Simulation summary

[rev-vdW-DF2] SiH2Cl2* → SiH2Cl* + Cl* on Ru/Si-terminated RuSi(110) (CsCl-type) with 14.4 Si per nm² already adsorbed, 0.97 nm² cell (remark: this method missed its lab check on clean surfaces' barriers; it binds differently on the clean surface): change in transition-state energy from the clean surface, with both energies relative to the gas = 1.29 eV
[optB88-vdW//rev-vdW-DF2] N2O adsorbed on Ru(0001) already carrying 9.8 CO adsorbates per square nanometre, 1.02 nm² cell (remark: the same calculation in rev-vdW-DF2 missed its lab check on clean surfaces; an adsorbed state may be short-lived): adsorption energy penalty vs. the clean surface (positive = weaker binding) = 0.37 eV
[r2SCAN+rVV10] Al solute at the Ru(0001)∥BLG coincidence-lattice interface, one solute atom per 0.82 nm², matched at 13:16 surface cells, rotated by 13.9°, graphene strained by -1% and -1% (remark: not checked against measurements; an idealized interface, with no sites tried inside the graphene): E_seg,FS (solute, bulk Ru substitutional site to Ru fracture surface, negative if bound) = -1.15 eV
[r2SCAN+rVV10] hydroxylated α-cristobalite SiO2(101) (single silanols, 4.9 OH/nm²), band of the O-H stretch of weakly hydrogen-bonded OH bonded to Si (the lower in wavenumber of 2 such; one mode per cell) at the reacting site before the step O-Hf(C5H5)2Cl* + H2O → O-Hf(C5H5)2(OH)* + HCl (earlier: HfCp2Cl2 binds at O-H and loses Cl as HCl), 1.6 nm² cell: bond length averaged over the stretching bonds = 0.968 Å, bond-parallel Cartesian force constant k_∥ between the two bonded atoms = 46.4 eV/Å², H···Cl hydrogen bond distance = 2.39 Å
[DD-r2SCAN] wurtzite aluminum nitride, pair made of substitutional C on the N site and an Al vacancy, net spin 1 μB at charge -1 and 0 μB at charge -2 (remark: one charge is never the lowest (negative U); a lower electronic state was found; such values missed their lab check): energy released on relaxing charge state -1 from the equilibrium geometry of charge state -2 to its own = 0.73 eV, Huang–Rhys factor in charge state -1, starting from the geometry of charge state -2 = 11, effective phonon energy ħΩ in charge state -1, along the -1/-2 configuration coordinate = 58 meV, energy released on relaxing charge state -2 from the equilibrium geometry of charge state -1 to its own = 0.78 eV, Huang–Rhys factor in charge state -2, starting from the geometry of charge state -1 = 11, effective phonon energy ħΩ in charge state -2, along the -1/-2 configuration coordinate = 61 meV
[r2SCAN+rVV10] clean Sb-terminated Si(001)-(2×1), reaction N (adatom) + Sb (top layer) → N (top layer) + Sb (adatom) (incorporation of an adatom), 2.36 nm² cell (remark: includes a rearrangement of the surface): average distance from the top-layer N atom to its bonded host neighbors = 1.88 Å
[PBE0-D3(BJ)/SMD//B3LYP-D4] GeH(GeH3)(OH)-GeH3 germanium cluster model with its Ge-Ge bond oxidized by H2O2 and HF in aqueous solution, 3 further explicit waters, etchant at 1 mol/L, its parts already together, multistep oxidation (remark: this method missed its lab check; the change with temperature is unreliable; ωB97M-V's barriers for Ge and SiGe are far above those from measured etch rates): log10 of the Eyring rate constant per bond (s⁻¹) at 80 °C and 1 M preassociated etchant = -6.7
[r2SCAN+rVV10] F-terminated β-Ga2O3(010) (11.6 F/nm²), reaction Ga* + 3 F* + 3 CF3COOH(g) → Ga vacancy + Ga(CF3COO)3(g) + 3 HF(g) at a top Ga atom (originally bonded to 3 F and 2 O), 1.37 nm² cell (remark: this method missed its lab check on which materials etch; the surface is metastable, as it has a lower form): overall reaction energy, normalised to the number of atoms removed = 4.41 eV
[r2SCAN] amorphous In-Ga-Zn oxide (In:Ga:Zn = 1:2:1), Ga atom (bonded to 4 O at 1.80 to 1.86 Å), defect-free, quenched sample 8 (remark: such values missed their lab check; a learned potential made the glass): quadrupole interaction constant C_Q of the ⁷¹Ga nucleus = -14.2 MHz, asymmetry η_Q of the quadrupole coupling tensor = 0.49
[optB88-vdW//rev-vdW-DF2] CH2CH2OH_ad on the molybdenum (110) facet already bearing Cp ligands at a surface density of 2.3 nm⁻², 1.75 nm² cell (remark: the same calculation in rev-vdW-DF2 missed its lab check on clean surfaces): formation energy referenced to gas-phase CH4, H2O and H2 = 1.21 eV
[optB88-vdW on rev-vdW-DF2 geometries] (-111) face of bare monoclinic HfO2, ordered monolayer of the phosphonic acid C7H9O3P (R-PO(OH)2 → RPO3H* + H*, R = benzyl, H* on a surface anion), 4.58 molecules per nm², 2 per cell (remark: not checked against measurements; a proton has passed between the heads, so the equation gives their average form): average reaction energy per adsorbate (uncoated surface and gas as reference, negative = favourable) = -3.23 eV
[r2SCAN+rVV10] amorphous InGaZnO4 with 6.9 OH per nm², band of the symmetric N-C stretch of CH3 bonded to N (one mode per cell) at the reacting site before the step O-H* + O-SiMe2(NMe2)* → (O)2SiMe2* + HNMe2 (earlier: SiMe2(NMe2)2 binds at O-H and loses NMe2 as HNMe2), 1.2 nm² cell (remark: one small patch, and a learned potential made the glass): bond length averaged over the stretching bonds = 1.465 Å, bond-parallel Cartesian force constant k_∥ between the two bonded atoms = 19.0 eV/Å², portion of the band attributable to the stated motion = 68 %